Simulation summary

We ran HSE06+D3 on an isolated sheet of TaS2H in No. 160 (1 ML) and found that its cleavage energy Ecl is 0.32 J/m^2.

When an isolated sheet of kaolinite (H4Al2Si2O9) (2 layers thick) is calculated with r2SCAN+D3(BJ), the cleavage energy Ecl is 0.86 J/m^2.

When an isolated sheet of La2PbI2 in No. 164 (2 layers thick) is calculated with r2SCAN+D3(BJ), the cleavage energy Ecl is 0.20 J/m^2.

When an isolated sheet of Hf2Ti2VSe10 in No. 12 (1 ML) is calculated with r2SCAN+D3(BJ), the cleavage energy Ecl is 0.39 J/m^2.

We ran HSE06+D3 on an isolated sheet of In5Ga3Te2Se6 in No. 8 (2 layers thick) and found that its cleavage energy Ecl is 0.18 J/m^2.

When an isolated sheet of HfZr2TiS8 in No. 3 (2 layers thick) is calculated with PET-MAD-S 1.6+D3(BJ) (machine-learned potential), the cleavage energy Ecl is 0.39 J/m^2.

When an isolated sheet of hafnium tungstate in No. 164 (1 ML) is calculated with r2SCAN+D3(BJ), the cleavage energy Ecl is 0.54 J/m^2.

We ran rVV10 on an isolated sheet of zirconium(IV) fluoride in No. 68 (1 ML) and found that its cleavage energy Ecl is 0.27 J/m^2.